Simulation summary

Q: What does DFT-r2SCAN give for a dilute Sr solute in monoclinic titanium carbide Ti4C3 [C2/m, monoclinic]?
A: The solution enthalpy ΔH_sol of strontium is 4.79 eV, the solution energy of Sr referenced to its chemical potential at saturation is 4.79 eV and the Sr impurity relaxation volume Ω_rel is 11.9 Å³.

Q: What does DFT-r2SCAN give for a dilute Sr solute in triclinic scandium titanium nitride ScTi9N9 [P-1, triclinic]?
A: The solution enthalpy ΔH_sol of strontium is 3.40 eV, the solution energy of Sr referenced to its chemical potential at saturation is 3.40 eV and the Sr impurity relaxation volume Ω_rel is 12.2 Å³.